* Ba3NiTe4 (space group P2_1/c): r2SCAN cell volume per atom 38 Å3/atom
* Sr5B2C4 (space group P4/m): r2SCAN+rVV10 cell volume per atom 20 Å3/atom
* Cu5BeTe8Cl8 (space group Ibam): optB86b-vdW cell volume per atom 25 Å3/atom
* YMn3B2 (space group P6/mmm): r2SCAN cell volume per atom 12 Å3/atom
* Sr3AuPO2 (space group P-1), spin-unpolarized: r2SCAN cell volume per atom 20 Å3/atom
* In7Ge3 (space group P-3): PBEsol cell volume per atom 25 Å3/atom
* Ti3TcO8 (space group C222): r2SCAN cell volume per atom 12 Å3/atom
* Cu3MoO6 (space group C2/c): r2SCAN cell volume per atom 11 Å3/atom
* SrCrSnAs2 (space group P4/nmm): r2SCAN cell volume per atom 26 Å3/atom
* NbSeF2 (space group P4/mmm): r2SCAN+rVV10 cell volume per atom 21 Å3/atom
* CaTiVCoCu (space group Imma): r2SCAN cell volume per atom 18 Å3/atom
* NbMn4Si2 (space group P4_2/mnm): r2SCAN cell volume per atom 13 Å3/atom